Calculated properties

Formula, Symmetry, Theory, Remark, Average volume per atom [Å³/atom]
Sc5Ag4Tl, P4/mmm, vdW-DF2, -, 22.3
tetragonal Au4 O4 Si1, P42/n, SevenNet-l3i5+D3(BJ) (machine-learned potential), doubtful: it relaxed to a cell whose proportions differ from the given one's by over 8%, 14.4
cubic Cu1 Sn2, Fm-3m, PET-OMat-S (machine-learned potential), -, 22.9
orthorhombic Hf3 O1 P3 Zr1, Imma, PBEsol, -, 16.1
Pd2CoCuIn8, I4/mmm, r2SCAN+rVV10, -, 20.6
Cd3Al2GaAs3Se3, Cm, HSE12, -, 25.3
YZrZn6, P-6m2, r2SCAN, -, 17.1
tetragonal Ag3 Au1 Mg2 Y2, I4mm, PBEsol, -, 20.4
trigonal Co1 Ni3 Pd4, P3m1, EAM (force field), -, 13.2
tetragonal Mn1 Ni2, I41/amd, MACE-MPA-0 (machine-learned potential), -, 11.7
hexagonal B2 C6 La1, P6/mmm, PBEsol, -, 11.9
rhombohedral Ba2 Ga1 Ir1, R3m, PET-OMAD-S (machine-learned potential), -, 36.9
tetragonal Ir2 Rh1, I41/amd, PBEsol, -, 13.9
tetragonal Au1 Br4 K2, P4/mmm, PET-OMAD-S (machine-learned potential), -, 32.9
orthorhombic Au2 Ta1, Cmmm, HSE06, -, 17.1
LiBaSr3B3N6, R-3m, PBEsol, -, 14.9
monoclinic Br1 Cl2 Li1 Mg1, P21/m, HSE06, -, 23.0
monoclinic Al1 Ga1 In8 P6 Sb4, C2, HSE06, -, 28.0
trigonal Al6 Nb4 Rh1 Ru1, P-3m1, r2SCAN, -, 15.4
hexagonal C2 In1 Nb4 Se1, P-6m2, r2SCAN, -, 15.3
monoclinic Al3 Pd7, C2/m, r2SCAN, -, 14.4
tetragonal O1 Pr1 Sb1 Zn1, P4/nmm, SevenNet-0 (machine-learned potential), -, 21.5
cubic Lu4 S3 Se1, Pm-3m, HSE06, -, 20.1
tetragonal Te2 V3, I4/mmm, rVV10, -, 20.0